{"formula": "niobium ruthenium boride Nb2RuB2", "sg": "P4/mnc", "xc": "DFT-HSE06", "crystal density [g cm⁻³]": 8.77, "decomposition energy ΔEd (compound minus competing phases) [meV/atom]": 46}
{"formula": "magnesium bismuth nitride Mg36Bi12N11", "sg": "P4/mmm", "case": "gap: HSE06, wavelength: 365, period: 100, width: 30, height: 150", "xc": "Meep, on r2SCAN", "wire-grid polarisation extinction ratio for 365 nm light [dB]": 48.9, "transmission of the wire grid at 365 nm [%]": 60}